compound, space group, system, method, remark, isotropic HFCC of ²⁹Si [MHz], ²⁹Si anisotropic HFCC A_aniso (A∥ = A_iso + 2A_aniso) [MHz]
4H-carborundum, P6_3mc, "magnesium–silicon defect pair (Mg_Si–Si_C), 4H polytype, charge +3, spin 1/2, on the quasi-cubic site of C and the quasi-cubic site of Si, about Cs symmetry, nucleus: Si with 4 C at 1.88 to 1.93 Å, 2.93 Å from the atom with the most spin", DD-PBE0 on HSE06 geometries, the isotropic part lacks core polarization, -20.9, -1.80